- H1 Se1 Tl1 (space group P-1): rVV10 bulk modulus 11 GPa